crystal & space group & system & functional & remark & result \\
\hline
HgLiKSe2 & I-4m2, tetragonal & - & GGA-PBEsol & - & elastic constant C13 13.54 GPa; elastic constant C33 41.87 GPa; elastic constant C44 4.94 GPa; Poisson's ratio (Hill average) 0.321; longitudinal speed of sound in a polycrystal 2.708 km/s; transverse speed of sound in a polycrystal 1.390 km/s \\
V2W4CN5 & P3m1, trigonal & - & GGA-PBEsol & - & elastic constant C33 693.7 GPa; elastic constant C44 134.7 GPa; Poisson's ratio (Hill average) 0.290; longitudinal speed of sound in a polycrystal 6.816 km/s; transverse speed of sound in a polycrystal 3.710 km/s; elastic Debye temperature 581.6 K \\
BSi2As & I-42d, tetragonal & -1.5% biaxial strain in the (001) plane & LDA & - & theoretical band gap 0.0 eV \\
CoTeI & Pmmn, orthorhombic & +2.4% uniaxial strain along [100] & rVV10 & - & lowest optical phonon at the zone centre (negative if imaginary) 51.26 cm⁻¹ \\
Ni3Fe2Mn & P4/mmm, tetragonal & - & r²SCAN & doubtful: the cell is unstable against strain in DFT & elastic constant C11 139.1 GPa; elastic constant C12 258.1 GPa; elastic constant C13 113.0 GPa; elastic constant C33 284.5 GPa; elastic constant C44 101.7 GPa \\
Ti3Pt3Ge2Pb & I-4m2 & - & r²SCAN & without LO-TO splitting & top optical phonon 286 cm-1 \\
MgSi2O5 & Cmcm & - & r2SCAN+rVV10 & - & energy of formation -2.9 eV/atom \\
aluminum monotelluride (AlTe) & R-3m, rhombohedral & +1.5% biaxial strain in the (0001) plane & r2SCANh & - & theoretical smallest direct gap 2.072 eV \\
Au4Zr & I4/m, tetragonal & on the lattice of TiAu4 & r2SCAN+rVV10 & - & density of states within about 0.2 eV of the Fermi level 0.350 states/eV per atom \\
AlPO2S2 & P1, triclinic & - & GGA-PBEsol & - & mean electron mass 0.83 m_e \\
RbScGeBr2Cl4 & C2 & - & r²SCAN & doubtful & hole mass (harmonic mean over directions) 4.578 m_e \\
InScYN3 & I4mm, tetragonal & +1.6% biaxial strain in the (001) plane, other dimensions held & r²SCAN & - & theoretical band gap 1.1 eV \\
Cu2HgSiSe2S2 & Fmm2 & - & GAM & doubtful & hole mass (harmonic mean over directions) 0.388 m_e \\
Zn2CdMgTe4 & I-42m, tetragonal & - & r2SCAN+D3(BJ) & - & mean electronic relative permittivity 6.918; long-wavelength refractive index (mean over directions) 2.630 \\
ZnFeMn2 & P4/mmm, tetragonal & - & LDA (VWN) & - & density of states within about 0.2 eV of the Fermi level 0.905 states/eV per atom; mean Fermi velocity 2.474 10⁵ m/s; spin polarisation near the Fermi level 26.03 %; largest spin moment on one atom 2.063 μB \\
AlGa2InAs4 & Pmm2, orthorhombic & on the lattice of InGa2AlP4 & evGW0@PBEsol & - & theoretical band gap 1.6 eV \\
Sc2Sr3O5Te & P4/mmm, tetragonal & - & GGA-PBEsol & - & elastic Debye temperature 397.9 K \\
CsNO2 & Imm2 & - & r2SCAN+D3(BJ) & - & lowest optical phonon at the zone centre (negative if imaginary) -72.17 cm⁻¹; mean electronic relative permittivity 2.086; long-wavelength refractive index (mean over directions) 1.444 \\
Ga3In3Sb2As2P2 & Cm, monoclinic & - & GGA-PBEsol & - & longitudinal speed of sound in a polycrystal 4.320 km/s; transverse speed of sound in a polycrystal 2.406 km/s; elastic Debye temperature 268.5 K \\
CsLiCdS2 & I-4m2 & - & RS-DDH & - & theoretical smallest direct gap 3.647 eV \\
Al6CuRh & Fm-3m, cubic & - & LDA & doubtful & density of states within about 0.2 eV of the Fermi level 0.379 states/eV per atom \\
Cu2HgGeTe2SSe & Cm & - & HSE & doubtful & theoretical band gap 0.4 eV \\
InZr2S & R3m, rhombohedral & - & r²SCAN & - & energy of formation -1.1 eV/atom \\
ZnHgS2 & P3m1, trigonal & - & Stillinger-Weber (force field) & - & volume 22 Å³/atom \\